compound & system & theory & remark & result \\
\hline
crystalline Si3Ge (P-4m2) with 7.5×10²⁰ cm⁻³ of Mn impurities at 2.08% Si-site occupancy & ordered alloy, periodic array of neutral dopants, site beside 2 Si and 2 Ge, at the undoped r2SCAN lattice, site symmetry mm2, no spin-orbit coupling & TASK on r²SCAN geometries & not checked against measurements; another form is close in energy, and other methods may prefer it; its carriers are neither clearly free nor bound & ΔEC on doping (host-core aligned) 0.075 eV; retained spectral weight at the conduction band minimum (CBM) 92 %; projection of the CBM state onto Mn 1.6 %; CBM exchange splitting ΔEex (minority − majority) -0.010 eV \\
3C-SiC:Zn (F-43m, [Zn] = 1.5×10²¹ cm⁻³, 3.12% of Si sites) & periodic array of neutral dopants, at the undoped r2SCAN lattice, no spin-orbit coupling & r2SCAN meta-GGA & not checked against measurements; its carriers are neither clearly free nor bound & ΔEC on doping (host-core aligned) 0.156 eV; retained spectral weight at the conduction band minimum (CBM) 96 %; projection of the CBM state onto Zn 2.5 %; CBM exchange splitting ΔEex (minority − majority) 0.017 eV \\
thallium-doped diamond (Fd-3m, 1.56% of C sites substituted, 2.8×10²¹ cm⁻³) & periodic array of neutral dopants, at the undoped r2SCAN lattice, no spin-orbit coupling & LAK on r²SCAN geometries & not checked against measurements & ΔEC on doping (host-core aligned) 0.027 eV; retained spectral weight at the conduction band minimum (CBM) 86 %; projection of the CBM state onto Tl 2.9 %; CBM exchange splitting ΔEex (minority − majority) 0.019 eV \\